We ran DFT-PBEsol on the (010) facet of PtPdGeSi (space group P2_1/m) (3.6 Å film) and found that its work function is 4.8 eV.

We ran DFT-PBE on the (0001) surface of hexagonal WSi2 (space group P6422) (4.4 Å film) and found that its work function is 4.3 eV. In the lab, WSi2 (I4/mmm) shows a work function of 4.62 eV.